Calculations on MgZnS2 (Pna21) with hybrid DFT (HSE06) yield a computed energy gap of 3.97 eV.

Calculations on the (110) surface of CsPbBr3 (Pnma) with r2SCAN+rVV10 (remark: perhaps lowered by a distortion) yield a surface energy γ of 0.26 J m-2.

With r2SCAN+rVV10, we obtain for the (010) facet of orthorhombic indium(I) iodide (InI) (Cmcm) (remark: on (010), next to In) an E_a(CH₄(g) dissociative adsorption, this run's XC functional) of 3.82 eV, a dissociation barrier of adsorbed CH₄ with the functional used in this calculation of 3.94 eV, a transition-state energy for CH₄ dissociation with the trial's functional of 3.82 eV and a final-state energy E_FS for CH₄ dissociation onto adjacent sites, with this calculation's XC functional of 1.30 eV.

Calculations on orthorhombic GdCuZn₂ (Cmcm) with DFT (r2SCAN) yield a surface energy γ of the lowest-energy face in its most stable termination of 1.13 J m-2.

With DFT (r2SCAN), we obtain for pyrochlore yttrium hafnate (Fd-3m) an elongation of the Wulff polyhedron of 1, a flatness of the equilibrium crystal shape of 1, a Wulff area fraction of the main facet family of 69 %, an area-averaged γ of the equilibrium crystal shape (ECS) of 1.272 J m-2, a nanoparticle formation energy (size 5 nm) of -3.701 eV per atom and a sphericity Ψ of the equilibrium particle shape of 0.93.

With DFT (r2SCAN), we obtain for monoclinic Ni₄₈B₁₅S (Cm) (no spin) a density ρ of 8.44 g/cm^3, a cohesion energy of 5.22 eV per atom and a D(E_F) of 0.646 per eV per atom.

Calculations on tetragonal Zr₅TcZn₄ (P4/mmm) with DFT (r2SCAN) yield a ΔH_f of -0.37 eV per atom.

With DFT (r2SCAN), we obtain for triclinic Ba₁₃Nb₁₄O₄₂(01-1) (P-1) a surface energy γ of 1.27 J m-2.

With DFT (r2SCAN), we obtain for tetragonal NiRhAs (P4mm) a ΔH_f of -0.21 eV per atom.

Calculations on KInCr2O8 (R-3) with hybrid DFT (HSE06) yield a computed E_g (direct) of 4.10 eV.

With r2SCAN+rVV10, we obtain for CdGa2Cl8 (Pc) an atomic volume of 26.4 Å3/atom.

With DFT (r2SCAN), we obtain for trigonal KNi₂S₂ (P-3m1) a ΔH_f of -0.68 eV per atom.